V4Al5 (001) in I4/mmm, 3.5 Å thick layer
functional: HSE06
calculated band gap: 0.0 eV

MgLi2SiSe4 in I-42m
functional: RS-DDH
calculated band gap: 3.7 eV

cadmium selenate (CdSeO4) in Pmn21, (100) surface plane, 13.1 Å thick layer
functional: LAK
calculated band gap: 2.9 eV

Mn2Au3Al (110) in P4mm, 9.5 Å thick layer
functional: HSE06
calculated band gap: 0.0 eV

AgCuHgSiS4 (100) in I-4, 5.5 Å thick layer
functional: HSE06
calculated band gap: 2.1 eV

Ir3PtGa4 (110) in P4/mmm, 8.2 Å thick layer
functional: HSE06
calculated band gap: 0.0 eV

BaAg2Al in R-3m
functional: r2SCAN
calculated band gap: 0.0 eV

sphalerite-type cadmium selenide (110), 4.3 Å thick layer
functional: PBE0@PBE
calculated band gap: 3.4 eV
experiment: bulk CdSe (sphalerite, F-43m): band gap = 1.7 eV (300 K, direct)

CoCu in R-3m, (10-11) surface, 4.3 Å film
functional: PBEsol+DMFT
calculated band gap: 0.0 eV

ordered W0.5Mo0.5 (111) in Fd-3m, 3.6 Å thick layer
functional: HSE06
calculated band gap: 0.0 eV

BaAgSbSe3 in P21/m
functional: LDA
calculated band gap: 0.7 eV

DyMn2Ge2 (100) in I4/mmm, 7.8 Å thick layer
functional: PBEsol+DMFT
remark: 4f levels left out
calculated band gap: 0.0 eV

Ag3AuIn8 in Ibam
functional: SG4
calculated band gap: 0.0 eV

Pd2Au2Bi, (100) film, about 14 Å thick (on the ordered crystal's own axes), with Ag for the outermost Au
functional: r2SCAN
calculated band gap: 0.0 eV

D019 trititanium aluminide (10-11), 13.5 Å thick layer
functional: HISS
calculated band gap: 0.0 eV
experiment: bulk Ti3Al (P63/mmc): band gap = 0 eV (metallic, no gap)

RuIrCo3, (010)-cut slab, ~7 Å thick, indexed on the ordered crystal's axes, outermost Co replaced by Ni
functional: r2SCAN
calculated band gap: 0.0 eV

IrAg2Zn8 in Immm
functional: HISS
calculated band gap: 0.0 eV

Fr4Zn2Cd2SbAs3 in Imm2
functional: LC-ωPBE
calculated band gap: 3.9 eV

Ti4Co5Ag (110) in P4/mmm, 4.2 Å thick layer
functional: HSE06
calculated band gap: 0.0 eV

NbV5CoRh in Pmm2
functional: PBEsol
calculated band gap: 0.0 eV

ordered In0.5GaAl0.5O3 (001) in C2/c, 10.4 Å thick layer
functional: PBEsol
calculated band gap: 1.5 eV

YClBr2 in C2/m
functional: LDA (VWN)
calculated band gap: 3.6 eV

GeSi5 (001) in P2/c, film thickness: 4.1 Å, termination: H
functional: PBEsol
calculated band gap: 2.6 eV

FePt2Ga (100) in I4/mmm, 7.8 Å thick layer
functional: PBEsol
calculated band gap: 0.0 eV